Within GGA-PBEsol, TaPO5 (space group C2/m) is found to have a mean distance from Ta to its nearest neighbour of 1.718 Å.